DFT results

- amorphous InGaZnO4 of low density (5.24 g/cm³), Zn atom (bonded to 4 O; to 5 O without the defect; 2.24 Å from the defect) at an O vacancy (charge 0; the missing O was bonded to 2 In and 1 Zn; nearest metals In at 1.6 Å, In at 1.7 Å, Zn at 2.2 Å, Ga at 3.2 Å and Zn at 3.3 Å): r2SCAN (remark: not checked against measurements; a learned potential made the glass; with the core hole its sign may differ) initial-state contribution to the Zn 1s binding energy shift from the average over Zn atoms in the defect-free film 0.08 eV, ΔE$_B$(Zn 1s, initial state) with respect to the same site in the defect-free cell 0.53 eV